According to r²SCAN, As at the Sn position (As_Sn) in TaSn₂ [P3₂12] (substitution level 1/18) has a DOS near E_F (about ±0.4 eV) of 0.393 states/eV per atom.